Computed values

In8S3Te12 in C2/c, #15 by HSE06 hybrid DFT -> computed least direct gap 1.64 eV, computed band gap with spin-orbit coupling 1.55 eV, computed least direct gap with spin-orbit coupling 1.57 eV
Cl6Cs2Pu in Fm-3m, #225 by r²SCAN+U -> sizes of spin moments (with spin-orbit coupling, Pu) 3.67 μB, net spin moment (with spin-orbit coupling) 3.85 μB per formula unit
EuGa3Mg in I-4m2, #119 by r2SCAN meta-GGA -> nearest neighbours (Ga–Ga) 2.48 Å, nearest neighbours (Mg–Ga) 2.68 Å, nearest neighbours (Eu–Ga) 3.29 Å
Cl3H2Na in P21/m, #11 by r²SCAN+rVV10 -> electron mass (at 21° from the normal to the bc plane) 0.52 m_e, electron mass (along b) 0.53 m_e, electron mass (at 4° from [101]) 0.57 m_e
ZnTa2O6 in P321 by r2SCAN meta-GGA -> shear modulus 101 GPa, Young's modulus 263 GPa, Poisson ratio 0.30, density 8.69 g/cm³, hydrostatic bulk modulus 219 GPa, universal anisotropy index 0.16
Mg3Si2 in P43212, #96 by r2SCAN meta-GGA (remark: elastically unstable) -> density 2.29 g/cm³
Ti6C4Bi in Cmcm by r2SCAN meta-GGA -> mean Bader charge (Ti) 1.52 e, mean Bader charge (C) -1.97 e, mean Bader charge (Bi) -1.24 e
InPtTh in P-62m, #189 by r2SCAN meta-GGA -> plasma frequency 2.83 eV, rms Fermi velocity 4.04 ×10⁵ m/s, resistivity times mean free path 29.2 ×10⁻¹⁶ Ω m², lowest plasma frequency 2.22 eV, highest plasma frequency 3.75 eV, resistivity times mean free path along best axis 17.9 ×10⁻¹⁶ Ω m²
CCuIrY2 in P4/mmm, #123 by r2SCAN meta-GGA -> permittivity at 633 nm (ε1) 2.4, permittivity at 633 nm (ε2) 13
Y2InAl in P4/mmm by r2SCAN meta-GGA -> mean Bader charge (Y) 1.37 e, mean Bader charge (In) -1.33 e, mean Bader charge (Al) -1.41 e
Cu2InS4V in Ama2, #40 by r2SCAN meta-GGA -> mean Bader charge (Cu) 0.53 e, mean Bader charge (In) 0.77 e, mean Bader charge (V) 1.52 e, mean Bader charge (S) -0.84 e
F9Rb3Sc2 in R-3c, #167 by r²SCAN shifted to the HSE06 gap -> refractive index at 589 nm (across c) 1.48, refractive index at 589 nm (along c) 1.46
Ru2Si4Zr3 in C2/m, #12 by r2SCAN meta-GGA -> mean Bader basin volume (Zr) 14.1 Å³, mean Bader basin volume (Ru) 19.3 Å³, mean Bader basin volume (Si) 16.7 Å³
MgRuSnZr in F-43m, #216 by HSE06 hybrid DFT -> computed least direct gap 1.31 eV, computed band gap with spin-orbit coupling 1.30 eV, computed least direct gap with spin-orbit coupling 1.30 eV
HfMgZn11 in C2/m, #12 by r2SCAN meta-GGA -> colour CIELAB (L*) 84, colour CIELAB (a*) -2, colour CIELAB (b*) -2, colour CIELAB (C*) 3
MgSe6Tl2U2 in C2/m, #12 by r²SCAN+rVV10 -> largest spin moment within a sphere 2.03 μB